First-principles data

trigonal NaRhS<sub>2</sub> in P-3m1 | MACE-MPA-0 (machine-learned potential) | lowest optical phonon frequency at Γ (imaginary shown as negative): 101.0 1/cm
rhombohedral CsLaSTe in R3m, neutral Cs-site vacancy (V<sub>Cs</sub>), 28-atom cell | N12 (remark: doubtful: the moment doesn't fit the electron count, so bands are partly filled on this k-mesh) | computed widest gap in the density of states around E<sub>F</sub>: 1.832 eV | computed HOMO-LUMO gap: 0.000 eV
trigonal ordered In<sub>0.25</sub>Ga<sub>0.75</sub>Te<sub>0.75</sub>Se<sub>0.25</sub> in P3m1, As on the Se site (As<sub>Se</sub>), 1 in 4 | rev-vdW-DF2 (remark: doubtful: the moment doesn't fit the electron count, so bands are partly filled on this k-mesh) | computed HOMO-LUMO gap: 0.000 eV
trigonal HfZrTiS6 in P3m1, P incorporated on the S sublattice (site 1 of 6), 1/24 substitution | DFT-LDA | computed HOMO-LUMO gap: 0.000 eV
monoclinic AgZrPO<sub>5</sub> in C2/c, Ge on the P site (Ge<sub>P</sub>), 1 in 4 | AM05 | computed widest gap in the density of states around E<sub>F</sub>: 2.644 eV | computed HOMO-LUMO gap: 0.100 eV
Sc3Ir2Co in P-3m1 | DFT (PBEsol) | average volume per atom: 15.8 Å³/atom
(110)-oriented tetragonal ordered Ta<sub>0.625</sub>Nb<sub>0.375</sub> surface in P4/mmm, 7.0 Å film | hybrid DFT (HSE06) (remark: doubtful: it includes the strain energy of another functional's geometry) | E<sub>surf</sub>: 2.46 J/m^2
rhombohedral Pd<sub>3</sub>AuSn<sub>6</sub> in R-3m | TM | near-Fermi-level density of states (DOS, window half-width ≈ 0.2 eV): 0.346 states/eV per atom